Calculated properties

triclinic Ca$_{18}$HfSn$_{11}$O$_{42}$ (P1) was studied in r2SCAN meta-GGA, where its ΔE$_{f}$ equals -2.69 eV atom⁻¹.

monoclinic NaCu$_{2}$ScSi$_{2}$Se$_{6}$ (C2) was studied in r2SCAN+rVV10, where its ΔE$_{f}$ equals -0.82 eV atom⁻¹.

triclinic LiAg$_{3}$Mg$_{4}$Zn$_{4}$Al$_{4}$O$_{16}$ (P1) was studied in r2SCAN meta-GGA, where its ΔE$_{f}$ equals -2.28 eV atom⁻¹.

orthorhombic Zn$_{6}$PtO$_{8}$ (Pnnm) was studied in HSE06 hybrid DFT, where its ΔE$_{f}$ equals -1.33 eV atom⁻¹.

orthorhombic CoSbSe (Pbca) was studied in r2SCAN+rVV10, where its ΔE$_{f}$ equals -0.32 eV atom⁻¹.

monoclinic CeMgV$_{2}$O$_{8}$ (C2/m) was studied in HSE06 hybrid DFT, where its ΔE$_{f}$ equals -2.76 eV atom⁻¹.

Within r2SCAN+rVV10, trigonal HgSbP (P3m1) is found to have a ΔE$_{f}$ of 0.12 eV atom⁻¹.

HgV2O6 (C2/m) was studied in r2SCAN+U, where its ΔE$_{f}$ equals -1.93 eV atom⁻¹.

Y3Ge2 (R-3) was studied in DFT (PBEsol), where its ΔE$_{f}$ equals -0.85 eV atom⁻¹.

orthorhombic Zr$_{2}$(CN$_{2}$)N$_{2}$ (Immm) was studied in r2SCAN meta-GGA, where its ΔE$_{f}$ equals -1.26 eV atom⁻¹.

Within r2SCAN meta-GGA, tetragonal CsRu$_{6}$Al$_{4}$As$_{2}$ (P4/mmm) is found to have a ΔE$_{f}$ of -0.52 eV atom⁻¹.

orthorhombic K$_{4}$Zn$_{4}$H$_{6}$Te$_{3}$ (Cmc2$_{1}$) was studied in r2SCAN+rVV10, where its ΔE$_{f}$ equals -0.45 eV atom⁻¹.